Computed values

When an Ag interstitial in monoclinic hafnium dioxide (charge 0, spin 1/2, about C1 symmetry, nucleus: Hf with 7 O at 2.03 to 2.30 Å, 4.36 Å from the atom with the most spin) is calculated with PBEsol on HSE06 geometries (remark: this charge is never the stable one), the spin density integrated over the atom's Voronoi cell is 0.020 electrons. We ran r²SCAN on r²SCAN+rVV10 geometries on a Si atom (in C8H23OSb2Si2; bonded to 3 C and Sb; one of 2 alike) of the adsorbed product of the step O-Sb(OEt)2* + Sb(SiMe3)3 → O-Sb(OEt)(Sb(SiMe3)2)* + SiMe3(OEt) (earlier: Sb(OEt)3 binds at O-H and loses OEt as EtOH) on α-cristobalite SiO2(101) with 4.9 single silanols per nm² (coverage 0.61 per nm²) (remark: the product may have lower forms) and found that its ground-state partial charge on Si from Bader analysis is 2.25 e and its range of initial-state Si 2p3/2 core-level shifts among like atoms (max − min) is 0.07 eV.